compound; space group; case; functional; calculated HOMO-LUMO energy gap ΔEHL [eV]
cinnabar (mercuric sulfide); P3₂21; Hf_Hg defect, 1 out of 12; rVV10; 0.000
Ca3C3Cl2; Cmcm; Sc substituting for Ca (8-fold site), 1 in 12; GW (G0W0@r²SCAN); 1.247